First-principles data

PtTe (space group No. 166), magnesium dopant on a platinum site (MgPt), x_Mg = 7.14% by r2SCAN+rVV10 => N(E) within ~0.4 eV of EF 0.466 states/eV per atom
La2Rh3Zn (space group R-3m) by HSE06 => N(E) within ~0.4 eV of EF 0.364 states/eV per atom
Nb2C (space group No. 62), titanium dopant on a niobium site (TiNb) (site 2 of 2), 1 out of 16 by PBEsol => N(E) within ~0.4 eV of EF 0.555 states/eV per atom
Ba2Pd4GaSb3 (space group No. 115), neutral vacancy on the barium sublattice (VBa), supercell size: 30 atoms by r2SCAN+SOC => N(E) within ~0.4 eV of EF 0.524 states/eV per atom